DFT results

We ran DFT (r2SCAN) on the (001) surface of ZrTa2N in P4/nmm and found that its r²SCAN adsorption energy E_ads of molecularly adsorbed H₂ is -0.20 eV. When the monoclinic Sc₅GeTe₅(010) surface in C2/m, monoclinic is calculated with DFT (r2SCAN), the r²SCAN adsorption energy E_ads of molecularly adsorbed H₂ is -0.18 eV. When the monoclinic CuAsO₄(010) surface in C2/c, monoclinic is calculated with DFT (r2SCAN), the r²SCAN adsorption energy E_ads of molecularly adsorbed H₂ is -0.06 eV. When the (100) surface of PbTiO4 in I41md is calculated with DFT (r2SCAN), the r²SCAN adsorption energy E_ads of molecularly adsorbed H₂ is -0.12 eV. When the tetragonal ZnSrAsF(102) surface in P4/nmm, tetragonal is calculated with DFT (r2SCAN), the r²SCAN adsorption energy E_ads of molecularly adsorbed H₂ is -0.09 eV. We ran DFT (r2SCAN) on the (010) surface of Sc4TaN5 in Immm and found that its r²SCAN adsorption energy E_ads of molecularly adsorbed H₂ is -0.10 eV. When the monoclinic Sc₃BiS₆(301̄) surface in P2₁/m, monoclinic is calculated with DFT (r2SCAN), the r²SCAN adsorption energy E_ads of molecularly adsorbed H₂ is -0.14 eV. When the trigonal Al₂YSi₂(101̄1) surface in P3̄m1, trigonal is calculated with DFT (r2SCAN), the r²SCAN adsorption energy E_ads of molecularly adsorbed H₂ is -0.17 eV.